Simulation summary

We ran HSE06 on r2SCAN geometries on an O atom (neighbours Ga at 1.79 Å (which has 4 O), In at 2.09 Å (5 O), In at 2.21 Å (4 O); 2.82 Å from the defect) at an O vacancy (charge 0; the missing O was bonded to 1 In, 1 Ga and 1 Zn; nearest metals In at 1.5 Å, Zn at 1.7 Å, Ga at 2.7 Å, Zn at 2.9 Å and Zn at 3.5 Å) in underdense amorphous InGaZnO4 of density 4.75 g/cm³ (remark: such values missed their lab check; a learned potential made the glass; includes a lasting rearrangement of the glass) and found that its ¹⁷O C_Q is 4.78 MHz and its asymmetry parameter η of the electric field gradient tensor is 0.55.